With DFT-PBE, we obtain for the (100) surface of stishovite (SiO2) in P42/mnm (12.7 Å film) an electron affinity (EA) of 3.93 eV. In experiments on SiO2 (phase not stated), the electron affinity is 0.9 eV.
With DFT-PBEsol, we obtain for the (11-20) facet of trigonal ZnMgSe2 in P3m1 (8.2 Å film) an electron affinity (EA) of 3.66 eV.
Calculations on the (100) facet of orthorhombic Si3C2Ge in Imm2 (8.0 Å film) with DFT (r2SCAN) yield an electron affinity (EA) of 5.00 eV.
Calculations on the (11-20) facet of trigonal Sn2GeSeTe2 in P3m1 (6.5 Å film) with DFT-PBE yield an electron affinity (EA) of 4.15 eV.
Calculations on a sheet of Janus SnSSe in P3m1 (3 layers) with r2SCAN+rVV10 (remark: doubtful) yield an electron affinity (EA) of 5.75 eV.
With DFT-PBEsol, we obtain for a thin film exposing the (100) face of ZnMg5O6 (about 13 Å thick, with Cd for the outermost Mg) an electron affinity (EA) of 4.31 eV.
Calculations on the (100) facet of t-ZrO2 (12.7 Å film) with hybrid DFT (HSE06) yield an electron affinity (EA) of 1.68 eV. In the lab, ZrO2 (phase not stated) shows an electron affinity of 2.5 eV.
With DFT-PBE, we obtain for the (10-10) facet of 4H-SiC (8.0 Å film, hydrogen-capped) an electron affinity (EA) of 2.27 eV.
Calculations on the (11-20) surface of CdZn3O4 in P3m1 (4.9 Å film) with DFT (r2SCAN) yield an electron affinity (EA) of 4.37 eV.
With WC, we obtain for the (11-20) facet of trigonal AlGa2N3 in P3m1 (9.5 Å film) an electron affinity (EA) of 3.87 eV.
With HSE06@PBE, we obtain for the (11-20) surface of Zn2SSe in P3m1 (5.8 Å film) an electron affinity (EA) of 3.16 eV.
With DFT-PBEsol, we obtain for the (0001) surface of α-quartz GeO2 in P3221 (9.5 Å film) an electron affinity (EA) of 5.40 eV.
With DFT-PBE, we obtain for the (010) facet of orthorhombic CdYRbAs2 in Cmc21 (15.0 Å film) an electron affinity (EA) of 3.07 eV.
With RPBE+D3, we obtain for the (010) surface of InAl2As3 in Imm2 (12.4 Å film) an electron affinity (EA) of 3.98 eV.
With DFT-PBEsol, we obtain for the (010) surface of GaAlO3 in Cc (8.4 Å film) an electron affinity (EA) of 4.09 eV.
With PBE+D3(BJ), we obtain for a two-dimensional crystal of monoclinic In4TeSe2S in Cm (2 layers) (remark: doubtful) an electron affinity (EA) of 4.31 eV.